Compound	Space group	System	Theory	Remark	Result
WPd₄	I4/m	on the lattice of WNi4	HISS	-	mean density of states in a window of roughly ±0.2 eV centred on E_F 0.457 states/eV per atom
Nb₅In₂Sn	I4/mmm	-	r2SCAN	-	mean density of states in a window of roughly ±0.2 eV centred on E_F 0.425 states/eV per atom
PtAs2O2	R-3m	-	rSCAN	doubtful	mean density of states in a window of roughly ±0.2 eV centred on E_F 0.349 states/eV per atom
Ag₂AuSb₄	C2/m	-	r2SCAN+SOC	-	mean density of states in a window of roughly ±0.2 eV centred on E_F 0.492 states/eV per atom
WNb₃C₂N₂	P3m1	-	r2SCAN+rVV10	-	mean density of states in a window of roughly ±0.2 eV centred on E_F 0.257 states/eV per atom
Pt₃Te₂	R32	-0.75% biaxial strain in the (11-20) plane	mBEEF	-	mean density of states in a window of roughly ±0.2 eV centred on E_F 0.313 states/eV per atom
SrMg₂Hg₂	I4/mmm	+2.4% biaxial strain in the (100) plane, other dimensions held	HSE06	-	mean density of states in a window of roughly ±0.2 eV centred on E_F 0.504 states/eV per atom; energy difference ΔE with respect to the unstrained lattice 8.593 meV per atom; average in-plane stress (tensile positive) 1.988 GPa
RhLi₇	Fm3̄m	+3.38% shear strain between [001] and [110]	HSE06	-	mean density of states in a window of roughly ±0.2 eV centred on E_F 0.318 states/eV per atom; energy difference ΔE with respect to the unstrained lattice 0.636 meV per atom; shearing stress (τ) 0.460 GPa
β-Cr₂N	P3̄1m	+1% uniaxial strain along [1-100]	PBEsol	-	mean density of states in a window of roughly ±0.2 eV centred on E_F 1.022 states/eV per atom; energy difference ΔE with respect to the unstrained lattice 0.918 meV per atom; applied uniaxial stress (σ > 0 for tension) 3.577 GPa
ordered In₀.₅Al₀.₅Se	R3̄m	-	optB88-vdW	-	mean density of states in a window of roughly ±0.2 eV centred on E_F 0.058 states/eV per atom; isotropic shear modulus μ (Hill approximation) 23.24 GPa; Hill-averaged Young's modulus 60.08 GPa; elastic modulus C11 86.86 GPa; elastic modulus C12 28.96 GPa; elastic modulus C13 29.02 GPa
Hf4ZrC4	I4/m	-	LDA	-	mean density of states in a window of roughly ±0.2 eV centred on E_F 0.257 states/eV per atom
Nb₂TaMo₆	C2/m	-1.5% uniaxial strain along [100]	AM05	-	mean density of states in a window of roughly ±0.2 eV centred on E_F 0.503 states/eV per atom
Co₆CuAg	Pmm2	-	MS-B86bl	-	mean density of states in a window of roughly ±0.2 eV centred on E_F 0.724 states/eV per atom; spin polarisation near the Fermi level -59.78 %; largest local magnetic moment (spin contribution) 1.933 Bohr magnetons
Al	R3̄m	at 5 GPa	HSE06	-	mean density of states in a window of roughly ±0.2 eV centred on E_F 0.339 states/eV per atom; ⟨v_F⟩ 14.23 10⁵ m/s
TaZn₃	I4/mmm	-	AM05	-	mean density of states in a window of roughly ±0.2 eV centred on E_F 0.648 states/eV per atom
Mg₇Pb	P6̄m2	-	PBEsol	-	mean density of states in a window of roughly ±0.2 eV centred on E_F 0.429 states/eV per atom